Computed values

When TlPO3 (P-421c) is calculated with r2SCAN shifted to the HSE06 gap, the refractive index at long wavelengths is 1.84, the electronic permittivity is 3.38, the refractive index at 589 nm is 1.88, the birefringence at long wavelengths is 0.012, the birefringence at 589 nm is 0.011 and the Abbe number is 32.
We ran r2SCAN+rVV10 shifted to the HSE06 gap on C₁₀H₉BrCuNS (P1̄) and found that its refractive index at long wavelengths is 1.89, its electronic permittivity is 3.57, its refractive index at 589 nm is 1.96, its birefringence at long wavelengths is 0.420, its birefringence at 589 nm is 0.495 and its Abbe number is 16.
When CdK₂Se₄Zr (P2/m) is calculated with r2SCAN+rVV10 shifted to the HSE06 gap, the refractive index at long wavelengths is 2.62, the electronic permittivity is 6.87, the refractive index at 589 nm is 3.11, the birefringence at long wavelengths is 0.353, the birefringence at 589 nm is 0.764 and the onset of direct absorption at 1 per μm is 1.39 eV.
When vanadium disulfide (VS₂) (R3m) is calculated with r2SCAN+rVV10 shifted to the HSE06 gap, the refractive index at long wavelengths is 3.77, the electronic permittivity is 14.2, the refractive index at 589 nm is 3.60, the birefringence at long wavelengths is 0.785, the birefringence at 589 nm is 0.558 and the onset of direct absorption at 1 per μm is 0.93 eV.
We ran r2SCAN+U shifted to the HSE06 gap on FeIrO₆Rb (C2) and found that its refractive index at long wavelengths is 2.50, its electronic permittivity is 6.27, its refractive index at 589 nm is 2.73, its birefringence at long wavelengths is 0.588, its birefringence at 589 nm is 1.060 and its onset of direct absorption at 1 per μm is 1.73 eV.
When Mg₄S₆Sn (Cc) is calculated with r2SCAN shifted to the HSE06 gap, the refractive index at long wavelengths is 2.14, the electronic permittivity is 4.59, the refractive index at 589 nm is 2.23, the birefringence at long wavelengths is 0.092, the birefringence at 589 nm is 0.111 and the Abbe number is 18.
When C26H24MnN6O2S2 (P-1) is calculated with r2SCAN+rVV10 shifted to the HSE06 gap, the refractive index at long wavelengths is 1.78, the electronic permittivity is 3.16, the refractive index at 589 nm is 1.81, the birefringence at long wavelengths is 0.351, the birefringence at 589 nm is 0.382 and the Abbe number is 30.
We ran r2SCAN+rVV10 shifted to the HSE06 gap on Tl4USe4 (C2/m) and found that its refractive index at long wavelengths is 2.81, its electronic permittivity is 7.89, its refractive index at 589 nm is 3.10, its birefringence at long wavelengths is 0.040, its birefringence at 589 nm is 0.049 and its onset of direct absorption at 1 per μm is 2.26 eV.
When AlRb₃Sb₂ (Ibam) is calculated with r2SCAN+rVV10 shifted to the HSE06 gap, the refractive index at long wavelengths is 2.61, the electronic permittivity is 6.82, the refractive index at 589 nm is 3.10, the birefringence at long wavelengths is 0.131, the birefringence at 589 nm is 0.613 and the onset of direct absorption at 1 per μm is 1.57 eV.
When Ba₃N₆Si₂Sr₂ (C2/c) is calculated with r2SCAN shifted to the HSE06 gap, the refractive index at long wavelengths is 2.28, the electronic permittivity is 5.21, the refractive index at 589 nm is 2.43, the birefringence at long wavelengths is 0.053, the birefringence at 589 nm is 0.073 and the onset of direct absorption at 1 per μm is 2.88 eV.
When CuSe₃SrTi (Cmcm) is calculated with r2SCAN shifted to the HSE06 gap, the refractive index at long wavelengths is 2.87, the electronic permittivity is 8.22, the refractive index at 589 nm is 3.17, the birefringence at long wavelengths is 0.434, the birefringence at 589 nm is 0.676 and the onset of direct absorption at 1 per μm is 1.65 eV.
We ran r2SCAN shifted to the HSE06 gap on LiO₇P₂Tl (P2₁) and found that its refractive index at long wavelengths is 1.69, its electronic permittivity is 2.84, its refractive index at 589 nm is 1.71, its birefringence at long wavelengths is 0.044, its birefringence at 589 nm is 0.048 and its Abbe number is 38.
We ran r2SCAN shifted to the HSE06 gap on CdF₆Pd (R3̄) and found that its refractive index at long wavelengths is 1.76, its electronic permittivity is 3.11, its refractive index at 589 nm is 1.81, its birefringence at long wavelengths is 0.027, its birefringence at 589 nm is 0.031 and its Abbe number is 23.
We ran r2SCAN shifted to the HSE06 gap on K2Pt(CN)4Br2 (P21/c) and found that its refractive index at long wavelengths is 1.80, its electronic permittivity is 3.26, its refractive index at 589 nm is 1.86, its birefringence at long wavelengths is 0.186, its birefringence at 589 nm is 0.251 and its Abbe number is 20.
When NaGaP (C2/m) is calculated with r2SCAN shifted to the HSE06 gap, the refractive index at long wavelengths is 2.96, the electronic permittivity is 8.74, the refractive index at 589 nm is 3.44, the birefringence at long wavelengths is 0.382, the birefringence at 589 nm is 0.597 and the onset of direct absorption at 1 per μm is 1.42 eV.
We ran r2SCAN shifted to the HSE06 gap on Ag2AlTi2S6 (C2/m) and found that its refractive index at long wavelengths is 2.91, its electronic permittivity is 8.49, its refractive index at 589 nm is 3.69, its birefringence at long wavelengths is 0.315, its birefringence at 589 nm is 1.474 and its onset of direct absorption at 1 per μm is 1.41 eV.
When strontium zinc oxysulfide (SrZnOS) (Cmcm) is calculated with r2SCAN shifted to the HSE06 gap, the refractive index at long wavelengths is 2.12, the electronic permittivity is 4.49, the refractive index at 589 nm is 2.19, the birefringence at long wavelengths is 0.151, the birefringence at 589 nm is 0.170 and the Abbe number is 24.
We ran r2SCAN shifted to the HSE06 gap on Cs3KHg2F8 (P-3m1) and found that its refractive index at long wavelengths is 1.53, its electronic permittivity is 2.35, its refractive index at 589 nm is 1.55, its birefringence at long wavelengths is 0.056, its birefringence at 589 nm is 0.061 and its Abbe number is 47.
We ran r2SCAN+rVV10 shifted to the HSE06 gap on Cs₂GdS₄Y (P3̄m1) and found that its refractive index at long wavelengths is 2.18, its electronic permittivity is 4.77, its refractive index at 589 nm is 2.29, its birefringence at long wavelengths is 0.054, its birefringence at 589 nm is 0.069 and its Abbe number is 15.
When BaPt(AsO4)2 (P-3) is calculated with r2SCAN shifted to the HSE06 gap, the refractive index at long wavelengths is 1.96, the electronic permittivity is 3.82, the refractive index at 589 nm is 2.00, the birefringence at long wavelengths is 0.019, the birefringence at 589 nm is 0.020 and the Abbe number is 29.
When Cd₄MgSe₅ (R3m) is calculated with r2SCAN+rVV10 shifted to the HSE06 gap, the refractive index at long wavelengths is 2.40, the electronic permittivity is 5.75, the refractive index at 589 nm is 2.65, the birefringence at long wavelengths is 0.004, the birefringence at 589 nm is 0.014 and the onset of direct absorption at 1 per μm is 1.81 eV.
We ran r2SCAN shifted to the HSE06 gap on BaAlBO4 (Cm) and found that its refractive index at long wavelengths is 1.67, its electronic permittivity is 2.78, its refractive index at 589 nm is 1.68, its birefringence at long wavelengths is 0.018, its birefringence at 589 nm is 0.019 and its Abbe number is 65.
We ran r2SCAN shifted to the HSE06 gap on O₂₄P₆SbV₃ (P1) and found that its refractive index at long wavelengths is 2.09, its electronic permittivity is 4.37, its birefringence at long wavelengths is 0.323, its birefringence at 589 nm is 1.867, its onset of direct absorption at 1 per μm is 1.85 eV and its calculated onset above band gap is 0.02 eV.
When AlF₆HgK (P3̄1c) is calculated with r2SCAN shifted to the HSE06 gap, the refractive index at long wavelengths is 1.44, the electronic permittivity is 2.08, the refractive index at 589 nm is 1.45, the birefringence at long wavelengths is 0.042, the birefringence at 589 nm is 0.045 and the Abbe number is 61.